Calculated properties

## wurtzite AlN [P63mc], Pd on Al's site, charge +1, spin 1, about C3v symmetry, nucleus: Al with 4 N at 1.87 to 1.93 Å, 3.19 Å from the atom with the most spin, mean of 3 alike
HSE06 hybrid DFT results
remark: the isotropic part lacks core polarization
²⁷Al Fermi contact coupling A_iso: 3.58 MHz
²⁷Al dipolar hyperfine coupling b (A∥ = a_iso + 2b): 0.47 MHz